[LDA] rhenium (space group P63/mmc, hexagonal), neutral monovacancy (VRe) (site 2 of 2), supercell of 36 atoms: density of states N(E) averaged over approximately E_F ± 0.4 eV = 0.808 states/eV per atom
[PBEsol] CsRbOs4O12 (space group I-4m2, tetragonal), neutral O-site vacancy (VO) (site 2 of 2), supercell of 36 atoms: density of states N(E) averaged over approximately E_F ± 0.4 eV = 0.535 states/eV per atom
[GFN1-xTB (tight binding)] TaWMo2S8 (space group P3m1, trigonal) (remark: doubtful: it relaxed to a cell whose proportions differ from the given one's by over 8%): density of states N(E) averaged over approximately E_F ± 0.4 eV = 0.236 states/eV per atom
[rVV10] La2CuAl7 (space group P4mm), Ba substituting for La (next to 16 Al), 10% Ba: density of states N(E) averaged over approximately E_F ± 0.4 eV = 0.347 states/eV per atom
[PBE] fluorite-type CoSi2 (space group Fm-3m), Ru substituting for Co, 1 in 8: density of states N(E) averaged over approximately E_F ± 0.4 eV = 0.383 states/eV per atom
[r2SCAN] FeB-type thorium monosilicide, substitutional Sc on the Th site (ScTh), on 1 of 16 sublattice sites: density of states N(E) averaged over approximately E_F ± 0.4 eV = 0.661 states/eV per atom
[r²SCAN+D3(BJ)] 1T-titanium diselenide (space group P-3m1, trigonal), substitutional As on the Se site (AsSe), dopant: As, 5.56%: density of states N(E) averaged over approximately E_F ± 0.4 eV = 0.234 states/eV per atom
[r2SCAN] PdNi7Ge4Si4 (space group Pm), In substituting for Ge (site 2 of 4), 25% In: density of states N(E) averaged over approximately E_F ± 0.4 eV = 0.281 states/eV per atom